Computed values

Crystal, Space group, Functional, C_abs/V of a small sphere in water (400–700 nm) [μm²/μm³], C_abs/V of a small sphere in water (700–1350 nm) [μm²/μm³]
TiCo2Zn, P4/mmm, DFT-r2SCAN, 9.7, 2.9
LaCu5, F-43m, DFT-r2SCAN, 17, 7.3
Ba2RhZn6, P-3m1, DFT-r2SCAN, 25, 6.8
MgAg5Ga2, I4/mmm, DFT-r2SCAN, 20, 1.5
Hf2ZrIrAu2Al3, Amm2, DFT-r2SCAN, 14, 5.2
AuGe2S2, C2/m, r²SCAN+rVV10, 11, 5.7
Zr4N3, I4/mmm, DFT-r2SCAN, 21, 5.3
CaZn3Al, I4mm, DFT-r2SCAN, 21, 4.0